DFT results

compound	symmetry	functional	ρλ figure of merit along the worst transport axis [×10⁻¹⁶ Ω m²]
CaPdAl3	P21/m	DFT-r2SCAN	22.2